Simulation summary

compound  symmetry  case  functional  result
Sc<sub>3</sub>GeS<sub>2</sub>  Immm  (011) face, top layer a half-occupied layer of Sc, then S, Sc and Ge  r2SCAN meta-GGA  specific surface energy 1.26 J m⁻²
rock-salt MgS  Fm-3m  Cu on Mg's site  HSE06 hybrid DFT  (+/0) CTL above the VBM 0.27 eV; donor ionization energy (+/0) 3.54 eV; acceptor ionization energy (0/-) 1.41 eV; (0/-) CTL below the CBM 2.39 eV
h-BN  -  iron replacing boron  r2SCAN+rVV10 with HSE06 band edges  0–0 transition energy for hole capture starting from charge state -1 3.73 eV; lattice relaxation energy for hole capture by the -1 charge state 0.51 eV; average phonon energy for hole capture in charge state -1 105 meV; classical barrier ΔE<sub>b</sub> for non-radiative hole capture in the -1 charge state 5.08 eV; emission peak energy for radiative hole capture in charge state -1 3.22 eV; FWHM at room temperature of the luminescence from hole capture by a centre of charge -1 0.55 eV
IrS<sub>2</sub>  Pnma  hydrogen interstitial defect  r2SCAN with HSE06 band edges  (+/-) CTL above the VBM 0.77 eV; (+/-) CTL below the CBM 0.36 eV